When Pd substituting for Cu (site 2 of 2) in Cu2GaAlS2Se2 (C2) (1 in 10) is calculated with r2SCAN meta-GGA, the total spin moment per cell is 1 μB and the highest spin moment of any atom is 0.445 μB.

When Ti substituting for Cr in CrPd9Ag2 (P4/mmm) (1 in 4) is calculated with r2SCAN meta-GGA (remark: not the ground state; doubtful), the total spin moment per cell is 2.373 μB.

We ran r2SCAN meta-GGA on a neutral missing Ge atom (VGe) (site 1 of 3) in ordered Si$_{0.5}$Ge$_{0.5}$ (No. 187) (calculated in a cell of 36 atoms) (remark: doubtful: the moment doesn't fit the electron count, so bands are partly filled on this k-mesh) and found that its total spin moment per cell is 1.372 μB and its highest spin moment of any atom is 0.123 μB.

When a neutral missing S atom (VS) (site 1 of 2) in CsScS$_2$ (No. 160) (calculated in a cell of 28 atoms) is calculated with DFT-LDA (remark: doubtful: the moment doesn't fit the electron count, so bands are partly filled on this k-mesh), the total spin moment per cell is 0.899 μB and the highest spin moment of any atom is 0.172 μB.